First-principles data

Formula, Symmetry, System, Functional, Remark, Result
InAu5, "P2/m, No. 10", "(110) slab, film 11.4 angstroms in thickness", HSE06, doubtful: it includes the strain energy of another functional's geometry, surface energy 0.71 J/m2
FeCaPN, "P4/nmm, No. 129", -, rev-vdW-DF2, -, electronic DOS in a window of about ±0.4 eV centered on the Fermi energy 0.378 states/eV per atom